DFT results

| Formula | Space group | System | Theory | Result |
|---|---|---|---|---|
| rock-salt strontium polonide | - | (001) surface plane, 6.8-Å-thick slab | HISS+SOC | calculated smallest direct gap 2.143 eV |
| chalcopyrite zinc germanium diarsenide | I-42d | Ir substitutional on Zn, substituted fraction x = 1/8 | HSE06 | calculated gap between filled and empty levels 0.000 eV |